SiH$_3$CH$_3$(ads) → SiH$_2$CH$_3$(ads) + H(ads) on RhSi(011) (MnP structure, b < a < c), Si termination, Si precoverage 12.6 nm⁻², surface cell area 1.58 nm²; RPBE//rev-vdW-DF2 (remark: the search may have missed a lower arrangement of the layer; it binds differently on the clean surface); energy of the transition state less that on the clean surface, both relative to the gas: 0.69 eV
the reaction Si3H8* → SiH3SiHSiH3* + H* on Si-terminated PtSi(011) (axes b < a < c) precovered with 5.1 F per nm², 1.58 nm² cell; optB88-vdW//rev-vdW-DF2 (remark: the same calculation in rev-vdW-DF2 missed its lab check on clean surfaces' barriers; it binds differently on the clean surface); energy of the transition state less that on the clean surface, both relative to the gas: 0.16 eV
the reaction RhF6* → RhF5* + F* on Rh(111) precovered with 9.9 F per nm², 1.01 nm² cell; rev-vdW-DF2 (remark: this method missed its lab check on clean surfaces' barriers; it binds differently on the clean surface); energy of the transition state less that on the clean surface, both relative to the gas: 2.54 eV
the reaction Ir(EtCp)(chd)* → Ir(cyclo[C(CHCH3)CHCHCHCH])(chd)* + H* on Ir(111) precovered with 5.6 NH per nm², 1.61 nm² cell, chd: 1,3-cyclohexadiene; optB88-vdW//rev-vdW-DF2 (remark: the same calculation in rev-vdW-DF2 missed its lab check on clean surfaces' barriers; the barrier may be too high, as the path starts above the reactants' lowest state; counts from the reactant's rearranged layer; the top may be too high, as its layer is in a higher form than the reactant's; the search may have missed a lower arrangement of the layer; it binds differently on the clean surface); energy of the transition state less that on the clean surface, both relative to the gas: 1.19 eV